| compound | space group | case | theory | remark | result |
|---|---|---|---|---|---|
| PtNi4Cu4 | I4/mmm | (100) surface, 3.8 Å film | r2SCAN | - | electronic DOS in a window of about ±0.2 eV centered on the Fermi energy 0.615 states/eV per atom; largest single-site spin moment (m_max) 0.881 Bohr magnetons |
| Ni₅AsTe₂ | I4/mmm, #139 | ultrathin sheet, 3 layers thick | rVV10 | - | electronic DOS in a window of about ±0.2 eV centered on the Fermi energy 0.841 states/eV per atom |
| IrRuMgGe (110) | F-43m, #216 | d_slab = 4.3 Å | LDA | - | electronic DOS in a window of about ±0.2 eV centered on the Fermi energy 1.450 states/eV per atom |
| Cu₂Pt₃ | P4/m, #83 | - | HSE06 | - | electronic DOS in a window of about ±0.2 eV centered on the Fermi energy 0.621 states/eV per atom |
| W₂Ta₃C₅ (001) | Immm, #71 | d_slab = 15.5 Å | PBEsol | - | electronic DOS in a window of about ±0.2 eV centered on the Fermi energy 0.393 states/eV per atom |
| Cu₅Pt₆Sb (001) | Immm, #71 | d_slab = 11.9 Å | PBEsol | - | electronic DOS in a window of about ±0.2 eV centered on the Fermi energy 0.478 states/eV per atom |
| AuTa₂ (100) | Fmmm, #69 | d_slab = 9.1 Å | r2SCAN | - | electronic DOS in a window of about ±0.2 eV centered on the Fermi energy 0.878 states/eV per atom |
| Ta2Nb2CN | P3m1 | (11-20) surface, 7.8 Å film | r2SCAN+rVV10 | - | electronic DOS in a window of about ±0.2 eV centered on the Fermi energy 0.676 states/eV per atom |
| CuPt₅ (010) | Cmmm, #65 | d_slab = 17.4 Å | WC | - | electronic DOS in a window of about ±0.2 eV centered on the Fermi energy 1.136 states/eV per atom |
| Sn₂BaGe₂ (100) | I4/mmm, #139 | d_slab = 4.9 Å | mBEEF | - | electronic DOS in a window of about ±0.2 eV centered on the Fermi energy 0.494 states/eV per atom |
| Ga₂Ta₄C | - | slab model of the (100) surface, film thickness ~7 Å, plane indexed on the ordered lattice | PBEsol | - | electronic DOS in a window of about ±0.2 eV centered on the Fermi energy 0.667 states/eV per atom |
| CoLa₂Ba (11-20) | P-3m1, #164 | d_slab = 10.1 Å | r2SCAN+rVV10 | - | electronic DOS in a window of about ±0.2 eV centered on the Fermi energy 1.264 states/eV per atom |
| Bi₂Ni₃Te₂ (110) | C2/m, #12 | d_slab = 11.3 Å | r2SCAN+rVV10 | - | electronic DOS in a window of about ±0.2 eV centered on the Fermi energy 0.504 states/eV per atom |
| Rh₃MgCa₂ (10-10) | P6₃/mmc, #194 | d_slab = 14.2 Å | r2SCAN | - | electronic DOS in a window of about ±0.2 eV centered on the Fermi energy 0.769 states/eV per atom |
| Al₃CuY₂ (010) | Cm, #8 | d_slab = 4.4 Å | PBEsol | doubtful | electronic DOS in a window of about ±0.2 eV centered on the Fermi energy 0.847 states/eV per atom |
| NiPdIr₂ (11-20) | R-3m, #166 | d_slab = 4.0 Å | r2SCAN | - | electronic DOS in a window of about ±0.2 eV centered on the Fermi energy 1.644 states/eV per atom |
| NbTi₂CN₂ (100) | I4mm, #107 | d_slab = 4.6 Å | r2SCAN | doubtful | electronic DOS in a window of about ±0.2 eV centered on the Fermi energy 0.445 states/eV per atom |
| Pt₅P₂ (001) | C2/c, #15 | d_slab = 11.0 Å | LDA | - | electronic DOS in a window of about ±0.2 eV centered on the Fermi energy 0.489 states/eV per atom |
| NiSrSi₂ (11-20) | R3m, #160 | d_slab = 9.7 Å | PBEsol | doubtful | electronic DOS in a window of about ±0.2 eV centered on the Fermi energy 0.502 states/eV per atom |
| In₂PdSc | - | slab model of the (001) surface, ~11 Å thick, indexed on the ordered crystal's axes, outermost In replaced by Mg | PBEsol | - | electronic DOS in a window of about ±0.2 eV centered on the Fermi energy 0.677 states/eV per atom |
| RhRu₅ | - | slab model of the (100) surface, thickness ≈ 12 Å, indexed as {10-11} in the underlying hexagonal cell, Ag substituted for the outermost Ru | PBEsol | - | electronic DOS in a window of about ±0.2 eV centered on the Fermi energy 1.065 states/eV per atom |
| GaIn₂Mg₃ | - | slab model of the (010) surface, ~14 Å thick ({110} of the parent tetragonal lattice), outermost Ga replaced by Ge | r2SCAN | doubtful | electronic DOS in a window of about ±0.2 eV centered on the Fermi energy 0.364 states/eV per atom |
| Y3PdIn2Al3 | P-62m | (10-10) surface, 6.2 Å film | PBEsol | - | electronic DOS in a window of about ±0.2 eV centered on the Fermi energy 0.965 states/eV per atom |
| Mo₃Ti₂ (100) | C2/m, #12 | d_slab = 12.7 Å | WC | - | electronic DOS in a window of about ±0.2 eV centered on the Fermi energy 1.160 states/eV per atom |